With HSE06, we obtain for CoCaS2O8 (space group C2/m) an avg. NN distance at the Ca site (10 neighbors) of 2.733 Å.